When cyclo[CH(CH3)CH2CH2CH2CH2] adsorbed on Si-terminated PtSi(011) (axes b < a < c) is calculated with optB88-vdW//rev-vdW-DF2 (remark: the same calculation in rev-vdW-DF2 missed its lab check), the adsorption energy (negative values indicate binding) is -0.65 eV and the E_form using CH4 gas and H2 gas as references is 3.38 eV.
When an O vacancy (charge 0; 0.9 Å into the Si from the interface; nearest its centre are Si at 1.3 Å, Si at 1.4 Å and O at 2.1 Å) in a stack of Si(001)–SiO2 interface model 2 is calculated with PBEsol on HSE06 geometries (remark: atoms' shifts narrowly missed their lab check; one small model of the interface), the initial-state contribution to the defect-induced Si 2p binding-energy shift of an atom 3.8 Å from the defect's center is -0.02 eV, the initial-state contribution to the defect-induced O 1s binding-energy shift of an atom 4.0 Å from the defect's center is 0.00 eV, the initial-state contribution to the defect-induced Si 2p binding-energy shift of an atom 4.1 Å from the defect's center is 0.00 eV, the initial-state contribution to the defect-induced O 1s binding-energy shift of an atom 4.2 Å from the defect's center is 0.00 eV and the initial-state contribution to the defect-induced O 1s binding-energy shift of an atom 4.3 Å from the defect's center is 0.03 eV.
We ran DD-PBE0 on r²SCAN+rVV10 geometries on Be-substituted rocksalt MgO (2 Be_Mg per 16-f.u. cell) (single quasirandom cell, (001) film, biaxial strain ε_∥ = +2%, SG P1) (remark: not checked against measurements) and found that its calculated bandgap energy is 7.57 eV.
We ran r²SCAN + spin-orbit coupling + Boltzmann transport with a constant mean free path on CaIrSi3 (space group I4mm) (structure optimized with r2SCAN) (remark: the same calculation in r2SCAN missed its lab check) and found that its initial slope dρ_H/dB of the ordinary Hall resistivity for B ∥ a at 295 K (negative if electron-like) is 3.03 ×10⁻¹⁰ m³/C, its low-field ordinary R_H (295 K, H ∥ c) is -1.26 ×10⁻¹⁰ m³/C and its ordinary R_H at 295 K (low-field limit, directional average, negative if electron-like) is 1.60 ×10⁻¹⁰ m³/C.